DFT results

Formula, Space group, Case, Theory, Remark, Result
clean GaN(10-10), -, "ordered monolayer of the carboxylic acid C7H5F9O2 (R-COOH → RCOO* + H*, R = 1H,1H,2H,2H-perfluorohexyl, H* on a surface anion)", rev-vdW-DF2, "not checked against measurements; a small difference, which magnifies errors", energy change per molecule added on taking the packing density from 2.03 to 2.43 per nm² (negative if energy is released) -3.5 eV; energy change per molecule added on taking the packing density from 2.43 to 3.04 per nm² (negative if energy is released) -4.2 eV
reaction CH3* → CH2* + H* on Si-terminated PtSi(011) (axes b < a < c) precovered with 15.8 Si per nm², -, slab area 1.58 × 10⁻¹⁴ cm² per cell, optB88-vdW//rev-vdW-DF2, "the same calculation in rev-vdW-DF2 missed its lab check on clean surfaces' barriers; the surface itself rearranges; the layer rearranges into a lower form than its reference; the barrier may be too high, as the path starts above the reactants' lowest state; the search may have missed a lower arrangement of the layer", transition-state energy relative to the adsorbed reactant 2.36 eV
gaseous Si(OMe)2(acac), -, name: (acetylacetonato)dimethoxosilicon, ωB97M-V//ωB97X-D3(BJ), not checked against measurements, adiabatic electron affinity (AEA) for forming the rearranged anion 0.48 eV
Aurivillius-phase SBT, Cmc21, "substitutional erbium impurity at the strontium site (Er_Sr), each chemical potential set to the energy per atom of the pure element", rev-vdW-DF2 with HSE06 band edges, the guest's 4f shell is frozen; not checked against measurements, formation energy for E_F in the middle of the band gap -1.78 eV; favored charge state for the Fermi level at the gap center 1 e
A-lanthanum(III) oxide, -, "substitutional iron impurity at the lanthanum site (Fe_La), charge 0, spin 5/2, about C3v symmetry, nucleus: La with 7 O at 2.33 to 2.74 Å, 3.36 Å from the atom with the most spin, mean of 3 alike", r²SCAN on HSE06 geometries, -, Voronoi spin population of the atom 0.002 electrons
amorphous In-Ga-Zn-O (In:Ga:Zn = 1:1:2), -, "In atom (neighbours O at 2.08, 2.11, 2.17, 2.18, 2.26 and 2.28 Å; nearest metal In at 3.09 Å; 2.71 Å from the defect) at interstitial H (charge +1; as a hydroxyl; nearest metals In at 2.7 Å, In at 2.8 Å, Zn at 2.9 Å, Zn at 2.9 Å and Ga at 3.1 Å)", DFT (r2SCAN), "not checked against measurements; a learned potential made the glass; without the cell's charged background, about 0.2 eV higher per unit of positive charge; with the core hole its sign may differ", "In 1s BE shift (initial state only) vs. mean In BE of the defect-free film -0.31 eV; initial-state contribution to the In 1s binding energy shift, referenced to the same atom with no defect present -0.10 eV"
hydrogen-terminated silicon (110) surface with a single hydrogen atom on every outermost silicon atom, -, "ordered monolayer of the alkyne C14H26 (Si-H* + R-C≡CH → Si-CH=CHR*, R = dodecyl), areal density 3.19 nm⁻², 2-molecule supercell", r²SCAN+rVV10 on rev-vdW-DF2 geometries, this kind of calculation missed its lab check; such changes were mostly too negative, "surface-dipole contribution to the work function change on coating (vacuum-level step, no band bending) -0.78 eV"
HfZrO4, Pc, "F on O's site next to F on O's site, polar orthorhombic phase, Hf and Zr in alternate (001) planes, charge +1, spin 1/2, on the O site with 1 Hf and 2 Zr at a mean 2.11 Å and the O site with 2 Hf and 1 Zr at a mean 2.11 Å, about C1 symmetry, nucleus: Hf with 7 O at 2.06 to 2.32 Å, 3.27 Å from the atom with the most spin", PBEsol on HSE06 geometries, hardly checked against measurements for such a metal; this charge is never the stable one; the isotropic part lacks core polarization, ¹⁷⁷Hf isotropic hyperfine parameter a_iso -4.72 MHz; ¹⁷⁷Hf anisotropic hyperfine parameter b (A∥ = a + 2b) 2.07 MHz